We ran SevenNet-0 (machine-learned potential) on FeB2 in P6/mmm and found that its GH is 13.05 GPa, its VRH Young's modulus is 38.45 GPa, its single-crystal elastic constant C11 is 347.1 GPa, its single-crystal elastic constant C12 is 344.7 GPa, its single-crystal elastic constant C13 is 197.9 GPa and its single-crystal elastic constant C33 is 229.1 GPa.
When ordered FeAl1.5Ga0.5 in C2, monoclinic (in the Ru2Al3Ga lattice) is calculated with PBEsol, the GH is 67.95 GPa, the VRH Young's modulus is 168.6 GPa, the Poisson's ratio from the Hill-averaged bulk and shear moduli is 0.241, the polycrystalline longitudinal elastic wave velocity vl is 6.149 km/s, the transverse sound velocity vt of the polycrystalline aggregate is 3.592 km/s and the Debye temperature ΘD from the average sound velocity is 494.6 K.
When CuNi2IO6 in R3, rhombohedral is calculated with PET-OMat-S (machine-learned potential), the GH is 35.28 GPa, the VRH Young's modulus is 97.67 GPa, the single-crystal elastic constant C11 is 225.2 GPa, the single-crystal elastic constant C12 is 118.3 GPa, the single-crystal elastic constant C13 is 94.52 GPa and the single-crystal elastic constant C33 is 206.3 GPa.
When Sr3PtAl2InSi2 in Amm2, orthorhombic is calculated with PET-OMAD-S (machine-learned potential), the GH is 42.31 GPa, the VRH Young's modulus is 103.6 GPa, the Poisson's ratio from the Hill-averaged bulk and shear moduli is 0.225, the polycrystalline longitudinal elastic wave velocity vl is 4.609 km/s, the transverse sound velocity vt of the polycrystalline aggregate is 2.747 km/s and the Debye temperature ΘD from the average sound velocity is 320.8 K.
When Cd3PbTe4 in Pm-3m, cubic is calculated with PET-MAD-S 1.6 (machine-learned potential), the GH is 24.31 GPa, the VRH Young's modulus is 61.98 GPa, the single-crystal elastic constant C11 is 90.85 GPa, the single-crystal elastic constant C12 is 23.40 GPa, the single-crystal elastic constant C44 is 19.48 GPa and the Poisson's ratio from the Hill-averaged bulk and shear moduli is 0.275.
We ran PBEsol+D3(BJ) on GaAl3P3As in P3m1, trigonal and found that its GH is 43.17 GPa, its VRH Young's modulus is 111.2 GPa, its single-crystal elastic constant C11 is 151.8 GPa, its single-crystal elastic constant C12 is 62.40 GPa and its single-crystal elastic constant C13 is 46.28 GPa.
When InAsS2 in R-3m is calculated with MACE-MPA-0 (machine-learned potential), the GH is 20.98 GPa, the VRH Young's modulus is 56.82 GPa, the single-crystal elastic constant C11 is 81.43 GPa, the single-crystal elastic constant C12 is 43.25 GPa, the single-crystal elastic constant C13 is 32.43 GPa and the single-crystal elastic constant C33 is 259.7 GPa.
We ran HSE06 on Ru5Mo3 in P4/mmm, tetragonal (remark: doubtful: the cell is unstable against strain in DFT) and found that its GH is 60.70 GPa, its VRH Young's modulus is 170.2 GPa, its single-crystal elastic constant C11 is 356.6 GPa, its single-crystal elastic constant C12 is 353.1 GPa, its single-crystal elastic constant C13 is 205.9 GPa and its single-crystal elastic constant C33 is 376.9 GPa.
When Ti5Ir3Ga2 in P3m1 is calculated with PET-OMat-S (machine-learned potential), the GH is 61.56 GPa, the VRH Young's modulus is 161.6 GPa, the single-crystal elastic constant C11 is 211.2 GPa, the single-crystal elastic constant C12 is 90.28 GPa, the single-crystal elastic constant C13 is 107.1 GPa and the single-crystal elastic constant C33 is 278.4 GPa.
We ran MACE-MPA-0 (machine-learned potential) on Cs4CdZnSn2 in C2/m, monoclinic (remark: doubtful: it relaxed to a cell whose proportions differ from the given one's by over 8%) and found that its GH is 5.73 GPa, its VRH Young's modulus is 14.92 GPa, its Poisson's ratio from the Hill-averaged bulk and shear moduli is 0.302, its polycrystalline longitudinal elastic wave velocity vl is 2.158 km/s, its transverse sound velocity vt of the polycrystalline aggregate is 1.149 km/s and its Debye temperature ΘD from the average sound velocity is 107.2 K.
We ran MACE-MPA-0 (machine-learned potential) on Ba4TeSI2 in P-1, triclinic and found that its GH is 12.95 GPa, its VRH Young's modulus is 33.69 GPa, its highest Gamma-point phonon wavenumber of the calculated cell is 149.5 cm^-1, its total energy with respect to the P2/m-ordered phase is 31.66 meV per atom, its Poisson's ratio from the Hill-averaged bulk and shear moduli is 0.301 and its polycrystalline longitudinal elastic wave velocity vl is 3.039 km/s.
We ran PET-OMat-S (machine-learned potential) on La3LuIn4 in P4/mmm, tetragonal and found that its GH is 17.13 GPa, its VRH Young's modulus is 46.04 GPa, its single-crystal elastic constant C11 is 53.84 GPa, its single-crystal elastic constant C12 is 47.64 GPa, its single-crystal elastic constant C13 is 43.93 GPa and its single-crystal elastic constant C33 is 64.89 GPa.
When La4Ag2CdGa in R-3m, rhombohedral is calculated with PET-OMat-S (machine-learned potential), the GH is 13.51 GPa, the VRH Young's modulus is 37.03 GPa, the single-crystal elastic constant C11 is 72.15 GPa, the single-crystal elastic constant C12 is 40.03 GPa, the single-crystal elastic constant C13 is 30.76 GPa and the single-crystal elastic constant C33 is 81.13 GPa.
When Rb3RhH6 in Fm-3m is calculated with PET-MAD-S 1.6 (machine-learned potential), the GH is 18.39 GPa, the VRH Young's modulus is 44.80 GPa, the single-crystal elastic constant C11 is 64.99 GPa, the single-crystal elastic constant C12 is 7.23 GPa, the single-crystal elastic constant C44 is 13.48 GPa and the Poisson's ratio from the Hill-averaged bulk and shear moduli is 0.218.
When indium selenide bromide in P63mc, hexagonal is calculated with PBEsol+D3 (remark: doubtful: the cell is unstable against strain in DFT), the GH is 15.24 GPa, the VRH Young's modulus is 39.62 GPa, the single-crystal elastic constant C11 is 72.64 GPa, the single-crystal elastic constant C12 is 34.16 GPa, the single-crystal elastic constant C13 is 17.50 GPa and the single-crystal elastic constant C33 is 37.53 GPa.
We ran MACE-MPA-0 (machine-learned potential) on Cs2Sn2O5 in C2/m, monoclinic and found that its GH is 21.76 GPa, its VRH Young's modulus is 56.32 GPa, its Poisson's ratio from the Hill-averaged bulk and shear moduli is 0.294, its polycrystalline longitudinal elastic wave velocity vl is 3.822 km/s, its transverse sound velocity vt of the polycrystalline aggregate is 2.063 km/s and its Debye temperature ΘD from the average sound velocity is 248.3 K.
We ran PET-OMat-S (machine-learned potential) on Au7Pt in I4/mmm, tetragonal and found that its GH is 12.00 GPa, its VRH Young's modulus is 35.05 GPa, its single-crystal elastic constant C11 is 163.1 GPa, its single-crystal elastic constant C12 is 133.6 GPa, its single-crystal elastic constant C13 is 148.7 GPa and its single-crystal elastic constant C33 is 154.6 GPa.
When Mo3Rh2Ni in P-6m2, hexagonal is calculated with PET-OMat-S (machine-learned potential), the GH is 59.69 GPa, the VRH Young's modulus is 164.6 GPa, the single-crystal elastic constant C11 is 280.5 GPa, the single-crystal elastic constant C12 is 224.3 GPa, the single-crystal elastic constant C13 is 161.2 GPa and the single-crystal elastic constant C33 is 386.5 GPa.
We ran PBEsol on MgZrTe2 in P63/mmc, hexagonal and found that its GH is 35.94 GPa, its VRH Young's modulus is 91.97 GPa, its single-crystal elastic constant C11 is 102.5 GPa, its single-crystal elastic constant C12 is 43.80 GPa and its single-crystal elastic constant C13 is 54.89 GPa.
When Ga5NAs3P in R3m, rhombohedral is calculated with PET-OMat-S (machine-learned potential), the GH is 36.36 GPa, the VRH Young's modulus is 92.89 GPa, the single-crystal elastic constant C11 is 114.9 GPa, the single-crystal elastic constant C12 is 54.14 GPa, the single-crystal elastic constant C13 is 33.28 GPa and the single-crystal elastic constant C33 is 155.3 GPa.
We ran r2SCAN on LiReO4 in I41cd and found that its GH is 11.37 GPa, its VRH Young's modulus is 30.27 GPa, its single-crystal elastic constant C11 is 42.96 GPa, its single-crystal elastic constant C12 is 17.08 GPa and its single-crystal elastic constant C13 is 27.27 GPa.
When strontium arsenide in R-3c, rhombohedral is calculated with r2SCAN, the GH is 14.75 GPa, the VRH Young's modulus is 38.63 GPa, the total-energy difference E − E_P-3m1 is 16.48 meV per atom, the Poisson's ratio from the Hill-averaged bulk and shear moduli is 0.309 and the polycrystalline longitudinal elastic wave velocity vl is 3.815 km/s.
When ordered Cd0.5Hg0.5Se in R3m, rhombohedral is calculated with PET-OMat-S+D3(BJ) (machine-learned potential), the GH is 13.67 GPa, the VRH Young's modulus is 37.46 GPa, the single-crystal elastic constant C11 is 71.42 GPa, the single-crystal elastic constant C12 is 38.70 GPa, the single-crystal elastic constant C13 is 33.98 GPa and the single-crystal elastic constant C33 is 75.71 GPa.
When TaAg2 in Immm, orthorhombic is calculated with PET-OMat-S (machine-learned potential), the GH is 35.28 GPa, the VRH Young's modulus is 97.47 GPa, the Poisson's ratio from the Hill-averaged bulk and shear moduli is 0.381, the polycrystalline longitudinal elastic wave velocity vl is 3.823 km/s, the transverse sound velocity vt of the polycrystalline aggregate is 1.675 km/s and the Debye temperature ΘD from the average sound velocity is 217.0 K.
We ran PET-MAD-S 1.6 (machine-learned potential) on Cs2HgF6 in Fm-3m, cubic and found that its GH is 10.01 GPa, its VRH Young's modulus is 24.89 GPa, its single-crystal elastic constant C11 is 27.60 GPa, its single-crystal elastic constant C12 is 10.38 GPa, its single-crystal elastic constant C44 is 11.08 GPa and its Poisson's ratio from the Hill-averaged bulk and shear moduli is 0.243.
When Ba2PdTe in R-3m, rhombohedral is calculated with PBEsol, the GH is 15.76 GPa, the VRH Young's modulus is 40.49 GPa, the single-crystal elastic constant C11 is 50.70 GPa, the single-crystal elastic constant C12 is 18.38 GPa and the single-crystal elastic constant C13 is 24.50 GPa.
When AgH2OCl in Pmma, orthorhombic is calculated with r2SCAN, the GH is 5.18 GPa, the VRH Young's modulus is 14.77 GPa, the Poisson's ratio from the Hill-averaged bulk and shear moduli is 0.424, the polycrystalline longitudinal elastic wave velocity vl is 3.196 km/s and the transverse sound velocity vt of the polycrystalline aggregate is 1.157 km/s.
When Rb2GeClBr3 in Immm is calculated with PET-OMAD-S (machine-learned potential), the GH is 8.42 GPa, the VRH Young's modulus is 21.99 GPa, the Poisson's ratio from the Hill-averaged bulk and shear moduli is 0.306, the polycrystalline longitudinal elastic wave velocity vl is 2.888 km/s, the transverse sound velocity vt of the polycrystalline aggregate is 1.528 km/s and the Debye temperature ΘD from the average sound velocity is 156.8 K.
When HfNb3Si2C6 in P3m1, trigonal is calculated with PET-MAD-S 1.6 (machine-learned potential), the GH is 91.32 GPa, the VRH Young's modulus is 235.6 GPa, the single-crystal elastic constant C11 is 314.8 GPa, the single-crystal elastic constant C12 is 98.72 GPa, the single-crystal elastic constant C13 is 133.6 GPa and the single-crystal elastic constant C33 is 325.5 GPa.
When FePdPtAu5 in Pmm2, orthorhombic is calculated with EAM (force field) (remark: not the ground state), the GH is 41.90 GPa, the VRH Young's modulus is 116.8 GPa, the Poisson's ratio from the Hill-averaged bulk and shear moduli is 0.393, the polycrystalline longitudinal elastic wave velocity vl is 3.660 km/s, the transverse sound velocity vt of the polycrystalline aggregate is 1.535 km/s and the Debye temperature ΘD from the average sound velocity is 206.6 K.
We ran Stillinger-Weber (force field) on Zn6SSe2Te3 in Pmm2 and found that its GH is 32.24 GPa, its VRH Young's modulus is 85.14 GPa, its Poisson's ratio from the Hill-averaged bulk and shear moduli is 0.320, its polycrystalline longitudinal elastic wave velocity vl is 4.794 km/s, its transverse sound velocity vt of the polycrystalline aggregate is 2.466 km/s and its Debye temperature ΘD from the average sound velocity is 280.5 K.
When ordered CaIn0.8Al0.2 in P4/mmm, tetragonal is calculated with PET-OMAD-S (machine-learned potential), the GH is 18.55 GPa, the VRH Young's modulus is 47.84 GPa, the single-crystal elastic constant C11 is 46.19 GPa, the single-crystal elastic constant C12 is 32.77 GPa, the single-crystal elastic constant C13 is 34.70 GPa and the single-crystal elastic constant C33 is 44.36 GPa.